Computed values

According to r²SCAN, a freestanding (110) thin film (t = 1.09 nm) of cubic Ir in Fm-3m, no. 225 (8-atomic-layer slab, ordered N adsorption on the top side at a coverage of 9.5 × 10¹⁴ atoms/cm²) (remark: not checked against measurements; the adsorbed layer is unstable against desorbing as molecules; for the clean film: magnetic here, unlike the bulk, perhaps spuriously) has a surface binding energy per adsorbed N atom with respect to ½ N2 (negative if favourable, not ZPE-corrected) of 0.59 eV.